DFT results

The (0001) surface of MoSe2 (P63/mmc) was studied in band alignment (HSE06, as a correction to r2SCAN+rVV10), where its height of the HSE06 conduction band edge above the water reduction level at pH 7 equals 0.00 eV, its VBM offset below the O₂/H₂O redox level at pH 7 (HSE06) equals -0.10 eV and its lesser of the H₂ and O₂ evolution margins in neutral water at the lowest-energy facet with the HSE06 hybrid functional equals -0.10 eV.
Within band alignment in G0W0 (on r2SCAN's bands), the (101) facet of tetragonal BiNbO₄ (bismuth orthoniobate) (No. 88) is found to have a quasiparticle ionisation energy (IE) from G_0W_0 of 6.67 eV and an electron affinity χ of the lowest-energy surface from G_0W_0 of 2.40 eV.
Within r2SCAN meta-GGA, hexagonal ScHf₂N₃ (No. 186) is found to have a crystal density of 10.69 g/cm^3, an energy relative to the most stable decomposition products of 2 meV/atom, a cohesive energy of 7.27 eV atom⁻¹ and an electronic DOS g(EF) of 0.14 per eV per atom.
monoclinic TaAl₃ (tantalum trialuminide) (No. 12) was studied in r2SCAN meta-GGA, where its G equals 48 GPa and its Young modulus equals 127 GPa.
monoclinic Li₃Ba₂TaN₄ (No. 15) was studied in r2SCAN meta-GGA, where its electronic dielectric permittivity εel (r2SCAN meta-GGA) equals 5.35.
The (21-34) surface of Ho3ScO6 (R-3) was studied in HSE06, as a correction to r2SCAN (remark: 4f levels left out), where its E_vac − EC (HSE06) equals 0.23 eV and its ionization energy (HSE06) equals 6.32 eV.
monoclinic Ca₃Fe₂TiO₈ (No. 4) was studied in r2SCAN+U, where its volume equals 12 A^3/atom.
orthorhombic La₃Cu₄Si₄ (No. 71) was studied in r2SCAN meta-GGA, where its hydrogen adsorption energy calculated with the r²SCAN functional equals -0.90 eV, its ΔE_ads(CH₃) at the r²SCAN level equals -0.07 eV and its difference in adsorption energy (H minus CH₃) at the r2SCAN level equals -0.84 eV.
triclinic CuMg₃V₁₆O₃₆ (No. 1) was studied in r2SCAN+U, where its G equals 43 GPa and its Young modulus equals 108 GPa.
Within r2SCAN+rVV10, the (11-20) surface of InSb3O6 (R-3) is found to have an ionisation potential from a semi-local functional of 5.67 eV and a semilocal electron affinity χ = E_vac − EC of 3.02 eV.
Within band alignment (HSE06, as a correction to r2SCAN), the (10-2) surface of U2V2O11 (P21/c) (remark: about 1.0 eV more on a face of like energy) is found to have an Ev(GaN) − Ev at the HSE06 level of 2.22 eV.
Within r2SCAN meta-GGA, tetragonal MnIn₃₁O₃₂ (No. 107) is found to have a volume of 18 A^3/atom.